compound	case	functional	remark	O-H bond length (charge state +2) [Å]	harmonic O-H stretch wavenumber (charge state +2) [cm-1]	anharmonic O-H stretch wavenumber (charge state +2) [cm-1]	harmonic O-D stretch wavenumber (charge state +2) [cm-1]	anharmonic O-D stretch wavenumber (charge state +2) [cm-1]
O vacancy with added NH near the a-SiO2/a-InGaZnO4 interface	distance from interface 1 into the amorphous SiO2: 0.3 Å	r²SCAN	one site in one model; the passivant doesn't stay bonded at the defect; this method missed its lab check	0.993	3181	2828	2316	2132